amorphous 1:3:6 indium-gallium-zinc oxide, O atom (neighbours Ga at 1.84 Å (which has 4 O), Ga at 1.87 Å (5 O), Zn at 1.92 Å (4 O)), defect-free, quenched sample 4, 1 eV broadening, energy scale calibrated to ZnO's measured peak; r2SCAN with a full core hole (remark: such values missed their lab check; a learned potential made the glass); oxygen K-edge photoabsorption onset (defined by σ reaching 0.25 Mb): 532.73 eV; centroid energy of the O K-edge absorption spectrum between 528 and 548 eV: 538.69 eV; location of the 1st of 2 maxima in the O K-edge absorption cross-section: 537.4 eV; O K-edge NEXAFS peak energy (2nd peak out of 2): 542.4 eV